DFT results

We ran r2SCAN+rVV10 on Rb2S (111) [Fm-3m] covered by Fe4N (111) [Pm-3m] (remark: this method failed a lab check: work of separation) and found that its work of separation is 0.41 J m-2.

We ran r2SCAN+rVV10 on LaAlO3 (110) [Pm-3m] covered by Nb4O5 (100) [P42/nmc] and found that its d_min (film–substrate) is 1.86 angstrom and its interface dipole Δ is 0.65 eV.

When GeS (100) [Pnma] covered by Sb (0001) [R-3m] is calculated with r2SCAN+rVV10, the d_min (film–substrate) is 3.37 angstrom and the interface dipole Δ is -0.05 eV.

We ran r2SCAN on the Hf5Sn3/AlGaN2 (0001) metal-semiconductor junction and found that its specific interfacial energy is 0.27 J m-2.

We ran r2SCAN+rVV10 on AlGa3N4 (010) [Cm] [wurtzite (11-20)] covered by Ca4Sb2O (001) [I4/mmm] and found that its work of separation is 0.91 J m-2, its d_min (film–substrate) is 2.36 angstrom and its interface dipole Δ is -0.59 eV.

We ran HSE06 with spin–orbit coupling on the Al0.875Ga0.125As0.1875P0.8125–GaP heterointerface on AlP(001) and found that its electron barrier from Al0.875Ga0.125As0.1875P0.8125 into GaP is 0.453 eV, its hole barrier from Al0.875Ga0.125As0.1875P0.8125 into GaP is -0.394 eV, its calculated energy gap of Al0.875Ga0.125As0.1875P0.8125 is 2.090 eV and its calculated energy gap of GaP is 2.149 eV.

We ran a dielectric-dependent hybrid with spin–orbit coupling on the BaxSr1−xTiO3 (x = 0.5)–KTaxSb1−xO3 (x = 0.25) heterointerface on Ba0.5Sr0.5TiO3(001) and found that its hole barrier from Ba0.5Sr0.5TiO3 into KTa0.25Sb0.75O3 is 0.796 eV, its calculated energy gap of Ba0.5Sr0.5TiO3 is 3.286 eV and its calculated energy gap of KTa0.25Sb0.75O3 is 3.285 eV.

When the SrHfO3–SrxCa1−xHfO3 (x = 0.5) heterointerface on Sr0.5Ca0.5HfO3(001) is calculated with a dielectric-dependent hybrid with spin–orbit coupling, the hole barrier from SrHfO3 into Sr0.5Ca0.5HfO3 is -0.015 eV, the calculated energy gap of SrHfO3 is 6.374 eV and the calculated energy gap of Sr0.5Ca0.5HfO3 is 6.492 eV.